{"compound": "hafnium zirconium oxide (HfZrO4)", "space_group": "Cmmm", "system": "Ti_i", "method": "DFT-r2SCAN", "remark": "the spin is unsure; a lower state may be missing", "Ti local moment for q = +3 (PAW sphere) [Bohr magnetons]": 0.66, "Ti local moment for q = +1 (PAW sphere) [Bohr magnetons]": 0.70, "Ti local moment for q = -1 (PAW sphere) [Bohr magnetons]": 0.52}
{"compound": "fluorite CaF2", "system": "Ti_Ca", "method": "DFT-r2SCAN", "remark": "the spin is unsure", "Ti local moment for q = -2 (PAW sphere) [Bohr magnetons]": 1.71}